Calculated properties

Q: What does r2SCAN+rVV10 give for a C atom (bonded to H and 2 C; one of 4 alike) of intact adsorbed benzotriazole on dried amorphous SiO2, with strained, exposed Si and 1.4 free OH per nm² (coverage 0.69 per nm²) (remark: one small patch, and a learned potential made the glass; the surface is metastable, as it has a lower form)?
A: The bonded C–H distance is 1.08 Å, the shortest C–C bond length is 1.38 Å, the max. C-C bond distance is 1.40 Å and the height above the topmost non-hydrogen atom of the adsorbate-free surface is 0.6 Å.